First-principles data

NiPtS2Br2 in P-3m1, #164
functional: Boltzmann equation in r²SCAN+rVV10
relative coherence contribution to the lattice thermal conductivity at 300 K (BTE, r2SCAN): 0.40 %
mean relative phonon linewidth at 300 K (dispersion-corrected r2SCAN): 0.7 %

Fe6Si6H in P3, #143, double counting: fixed, bands: r2scan, kelvin: 600
functional: r²SCAN+DMFT at 600 K with a fixed double counting, paramagnetic, with an assumed rate for phonons
DMFT-calculated specific electrical resistance at 600 K: 505 μΩ-cm